{"compound": "Ge₂MnTi₂", "space_group": "P4/mbm", "method": "DFT (r2SCAN)", "enthalpy of formation [eV per atom]": -0.56}
{"compound": "Mg₃PdZn₂", "space_group": "Cmmm", "method": "DFT (r2SCAN)", "real part of the dielectric constant at a wavelength of 633 nm": -26, "Im(ε) at 633 nm": 17}
{"compound": "GeNi₅Sc₆", "space_group": "Cmmm", "method": "DFT (r2SCAN)", "absorption cross section per unit volume of a small sphere in water from 400 to 700 nm [μm²/μm³]": 16, "absorption cross section per unit volume of a small sphere in water from 700 to 1350 nm [μm²/μm³]": 12}
{"compound": "K4CeDy3S8", "space_group": "R-3m", "method": "r2SCAN+rVV10", "me* (∥ ab) [mₑ]": 0.61, "electron effective mass along c [mₑ]": 0.80}
{"compound": "CN₄Zr₅", "space_group": "R3̄m", "method": "DFT (r2SCAN)", "absorption cross section per unit volume of a small sphere in water from 400 to 700 nm [μm²/μm³]": 50, "absorption cross section per unit volume of a small sphere in water from 700 to 1350 nm [μm²/μm³]": 1.1}
{"compound": "Sr5Ag4Zn", "space_group": "P4/mmm", "method": "DFT (r2SCAN)", "G-modulus [GPa]": 15.5, "elastic modulus (E) [GPa]": 39.8, "Poisson's ratio": 0.29, "ρ_calc [g/cc]": 5.26, "hydrostatic bulk modulus [GPa]": 31.0, "elastic anisotropy index Aᵁ": 0.01}
{"compound": "Ba₂Ga₇In", "space_group": "P4̄m2", "method": "DFT (r2SCAN)", "number of electrons in occupied 4s states per Ga atom": 1.1, "gallium 4s band centre (filled states only, Fermi level at zero) [eV]": -6.37, "number of electrons in occupied 4p states per Ga atom": 2.3, "gallium 4p band centre (filled states only, Fermi level at zero) [eV]": -3.18}
{"compound": "PrZn", "space_group": "Pm3̄m", "method": "DFT (r2SCAN)", "real part of the dielectric constant at a wavelength of 633 nm": -2.2, "Im(ε) at 633 nm": 20}
{"compound": "CaO₄SiZn", "space_group": "Cmcm", "method": "DFT (r2SCAN)", "Si–O nearest-neighbor distance [Å]": 1.63, "Zn–O nearest-neighbor distance [Å]": 1.94, "Ca–O nearest-neighbor distance [Å]": 2.32}
{"compound": "KTiHF6", "space_group": "P1", "method": "r2SCAN shifted to the HSE06 gap", "static refractive index n(0)": 1.46, "electronic dielectric constant": 2.13, "RI at 589 nm": 1.47, "Δn (long-wavelength limit)": 0.058, "birefringence at 589 nm": 0.061, "Abbe value": 57}
{"compound": "P₃V₅", "space_group": "P6₃/mcm", "method": "DFT (r2SCAN)", "net magnetization [μB per atom]": 0.01}
{"compound": "Ge₃La₂Li₂", "space_group": "Cmcm", "method": "DFT (r2SCAN)", "ħω_p (intraband, unscreened) [eV]": 1.71, "smallest eigenvalue of the unscreened plasma frequency tensor [eV]": 1.16, "lowest plasmon frequency [eV]": 13.48, "solar-weighted absorptance of an optically thick sample [%]": 54, "fraction of daylight transmitted by a 10-nm-thick film [%]": 25, "energy width ΔE of the hyperbolic window [eV]": 0.00}
{"compound": "CdCl₅KMn", "space_group": "C2/c", "method": "r2SCAN+U+rVV10", "volume per atom [A^3/atom]": 27.3}
{"compound": "Ga₂Ni₅Sb", "space_group": "I4/mmm", "method": "DFT (r2SCAN)", "principal component of the electric field gradient at the gallium site [×10²¹ V/m²]": -4.15, "EFG asymmetry parameter η at the Ga site": 0.00, "absolute value of the nuclear quadrupole coupling constant of gallium [MHz]": 17.1, "highest Ga NQR frequency [MHz]": 8.57, "principal component of the electric field gradient at the antimony site [×10²¹ V/m²]": 4.05, "EFG asymmetry parameter η at the Sb site": 0.00}
{"compound": "SrCaPd2Ga2", "space_group": "P-3m1", "method": "DFT (r2SCAN)", "principal component of the electric field gradient at the strontium site [×10²¹ V/m²]": -4.49, "EFG asymmetry parameter η at the Sr site": 0.00, "absolute value of the nuclear quadrupole coupling constant of strontium [MHz]": 33.1, "highest Sr NQR frequency [MHz]": 5.52, "principal component of the electric field gradient at the calcium site [×10²¹ V/m²]": -0.89, "EFG asymmetry parameter η at the Ca site": 0.00}
{"compound": "Sm(NO₃)₃·6H₂O", "space_group": "P1̄", "method": "r2SCAN+rVV10", "remark": "4f levels left out", "formation energy relative to the convex hull [meV atom⁻¹]": 0.0, "ρ_calc [g/cc]": 2.52, "expt.": "density 2.375 g/cm³"}